{"formula": "GeH2(OH2) → GeH2 + H2O (gas phase)", "xc": "CCSD(T)//ωB97X-D3(BJ)", "remark": "not checked against measurements", "bond dissociation energy at 0 K [eV]": 0.44}